Simulation summary

HSE06-D3(BJ)//r2SCAN+rVV10 predicts that the reaction O-SiF3* + H2O → O-SiF2(OH)* + HF (co-reactant's ligand exchange; following O-H* + SiF4 → O-SiF3* + HF; the grafted Si is bonded to one O of the surface) on OH-terminated α-cristobalite SiO2(101) with 4.9 OH nm⁻² as single silanols (1.63 nm² supercell) has a computed thin-slab E_g including surface states prior to reaction of 7.75 eV, an energy of the slab's highest occupied state with respect to vacuum prior to reaction of -9.20 eV, a vacuum-referenced LUMO level of the slab prior to the reaction of -1.45 eV, a computed energy gap of the thin slab including surface states at the reaction's saddle point of 7.83 eV, a computed thin-slab E_g including surface states after reaction and desorption of any gaseous byproduct of 7.61 eV and a slab HOMO energy vs. vacuum after reaction (any gas-phase product removed) of -9.14 eV.
DD-PBE0 gives an O vacancy holding one H in amorphous In-Ga-Mg oxide (In:Ga:Mg = 1:1:1) (mean over sites) (remark: a learned potential made the glass; not checked against measurements) a reaction energy per H atom for vacancy filling by H2 gas (negative if favourable), vacancy charge 0 empty and +1 filled, E_F at the conduction band minimum of 0.62 eV and a reaction energy per H atom for vacancy filling by H2 gas (negative if favourable), vacancy charge +2 empty and +1 filled, E_F at the conduction band minimum of -1.48 eV.
rev-vdW-DF2 gives the band of the twist of CH2 bonded to C and Ir (mixed with the twist of CH2 bonded to two C; wag of CH2 bonded to C and Ir; one mode per cell) at the reacting site after the step Ru(EtCp)2 → C14H17Ru* + H* (Ru(EtCp)2 dissociates at a C-H bond of an ethyl's CH3) on Ir(111), with a quarter layer of O in fcc hollows (2×2) (1.0 nm² cell) (remark: not checked against measurements; the product may have lower forms) an infrared intensity per cell for polarization perpendicular to the surface of 0.4 km/mol.
rev-vdW-DF2 gives SiCl4 adsorbed on Ni/Si-terminated NiSi(111) precovered with 7.8 Ni per nm² (1.16 nm² cell) a nearest-neighbour Cl_ads–Ni_surf distance of 2.32 Å and a longest chlorine-silicon bond length in the adsorbate of 2.07 Å.